Calculated properties

Measurements on unstrained SnCo2Mn (L2_1, Fm-3m) find an ordered moment of 4 μB (for Mn).
Task: estimate the r2SCAN+rVV10 result for full-Heusler SnCo2Mn (shear strain of +1.12% between the [110] and [001] directions).
Answer: mean density of states in a window of roughly ±0.2 eV centred on EF 0.410 states/eV per atom, mean Fermi velocity ⟨vF⟩ 5.017 10⁵ m/s, degree of spin polarisation around EF 24.67 %, largest local spin magnetic moment μ_spin 3.437 μB, strain energy 0.633 meV per atom and shear stress τ 1.417 GPa

Task: estimate the DFT-HSE06 result for LaGa2 in P6/mmm.
Answer: mean density of states in a window of roughly ±0.2 eV centred on EF 0.400 states/eV per atom and mean Fermi velocity ⟨vF⟩ 6.254 10⁵ m/s

Q: What does rVV10 give for MoS2 in P63mc?
A: The mean density of states in a window of roughly ±0.2 eV centred on EF is 0.440 states/eV per atom.

Task: estimate the DFT-r2SCAN result for Mg2TaTi in P4/mmm.
Answer: mean density of states in a window of roughly ±0.2 eV centred on EF 0.827 states/eV per atom, mean Fermi velocity ⟨vF⟩ 3.413 10⁵ m/s, degree of spin polarisation around EF 5.56 % and largest local spin magnetic moment μ_spin 1.118 μB

Task: estimate the DFT-HSE06 result for Ni3Rh in I4/mmm (same cell size and shape as CoNi3) (remark: doubtful: the run may have ended in a false, metastable or unconverged electronic or spin state).
Answer: mean density of states in a window of roughly ±0.2 eV centred on EF 0.416 states/eV per atom

Task: estimate the WC result for InNi2Zr in P63/mmc.
Answer: mean density of states in a window of roughly ±0.2 eV centred on EF 0.671 states/eV per atom

Task: estimate the DFT-PBEsol result for WTaC in Cm.
Answer: mean density of states in a window of roughly ±0.2 eV centred on EF 0.364 states/eV per atom

Q: What does DFT-r2SCAN give for SnPb3MgSe5 in R3m (same cell size and shape as MgPb3SnS5)?
A: The mean density of states in a window of roughly ±0.2 eV centred on EF is 0.019 states/eV per atom.

Q: What does N12 give for W2Co in I4/mcm?
A: The mean density of states in a window of roughly ±0.2 eV centred on EF is 0.920 states/eV per atom.

Task: estimate the LAK result for TaVSi2 in P2/m.
Answer: mean density of states in a window of roughly ±0.2 eV centred on EF 0.555 states/eV per atom and mean Fermi velocity ⟨vF⟩ 5.417 10⁵ m/s

Q: What does r2SCAN-L give for AuRu2Y3 in P4/mmm (+3% [100] uniaxial strain, lateral dimensions fixed)?
A: The mean density of states in a window of roughly ±0.2 eV centred on EF is 0.555 states/eV per atom, the strain energy is 9.776 meV per atom and the uniaxial stress (tension positive) is 5.049 GPa.

Q: What does DFT (LDA) give for TlRh2CaSi in I4mm (pressurized to 5 GPa)?
A: The mean density of states in a window of roughly ±0.2 eV centred on EF is 0.403 states/eV per atom.

Q: What does MS-PBEl give for Ir2ZrAs2 in I4/mmm?
A: The mean density of states in a window of roughly ±0.2 eV centred on EF is 0.409 states/eV per atom.

Task: estimate the LDA+SOC result for Co2RuGeSi2 in P4mm.
Answer: mean density of states in a window of roughly ±0.2 eV centred on EF 0.740 states/eV per atom, largest local spin magnetic moment μ_spin 0.357 μB and maximum absolute m_orb over all atomic sites 0.014 μB

Q: What does DFT-PBEsol give for rock-salt ZrC in Fm-3m (-2% uniaxial strain along [111])?
A: The mean density of states in a window of roughly ±0.2 eV centred on EF is 0.152 states/eV per atom, the mean Fermi velocity ⟨vF⟩ is 5.369 10⁵ m/s, the strain energy is 6.182 meV per atom and the uniaxial stress (tension positive) is -7.751 GPa.

Q: What does MS1 give for LaAlSn in P-6m2?
A: The mean density of states in a window of roughly ±0.2 eV centred on EF is 0.206 states/eV per atom.

Q: What does DFT-r2SCAN give for ordered La3As1.5P0.5 in Cm (+1.5% [100] uniaxial strain)?
A: The mean density of states in a window of roughly ±0.2 eV centred on EF is 0.741 states/eV per atom.

Q: What does DFT (LDA) give for In2Pd4Mg3 in P-3m1?
A: The mean density of states in a window of roughly ±0.2 eV centred on EF is 0.349 states/eV per atom.

Q: What does WC give for ordered Ta2Ge0.5Si0.5N in P-6m2 (same cell size and shape as V4GeSiN2)?
A: The mean density of states in a window of roughly ±0.2 eV centred on EF is 0.503 states/eV per atom.

Task: estimate the BEEF-vdW result for ZnLuMg in P-62m.
Answer: mean density of states in a window of roughly ±0.2 eV centred on EF 0.662 states/eV per atom

Q: What does r2SCAN+rVV10 give for Al3Ru2Ca in P4/mmm?
A: The mean density of states in a window of roughly ±0.2 eV centred on EF is 0.485 states/eV per atom.

Q: What does DFT (LDA) give for CoPdAg2In in P3m1 (+2.4% biaxial strain in the (0001) plane)?
A: The mean density of states in a window of roughly ±0.2 eV centred on EF is 1.386 states/eV per atom, the degree of spin polarisation around EF is -73.61 % and the largest local spin magnetic moment μ_spin is 1.743 μB.

Task: estimate the DFT-r2SCAN result for Cu3Au-type Cu3Pt (+1% [110] uniaxial strain).
Answer: mean density of states in a window of roughly ±0.2 eV centred on EF 0.446 states/eV per atom, mean Fermi velocity ⟨vF⟩ 5.977 10⁵ m/s, strain energy 0.638 meV per atom and uniaxial stress (tension positive) 1.658 GPa

Q: What does DFT-r2SCAN give for W2TaTiSi2 in Fmm2?
A: The mean density of states in a window of roughly ±0.2 eV centred on EF is 0.705 states/eV per atom, the direction-averaged Drude plasma frequency is 4.132 eV and the directionally averaged resistivity–mean free path product is 11.45 10⁻¹⁶ Ω m².